Computed values

Q: What does RPBE give for the (10-13) TB in WC-type TaN (remark: not checked against measurements)?
A: The work of separation is 3.50 J/m².

Q: What does DFT (r2SCAN) give for the Σ27 (552)[1-10] symmetric tilt grain boundary in fcc Rh (remark: not checked against measurements)?
A: The work of separation is 3.81 J/m².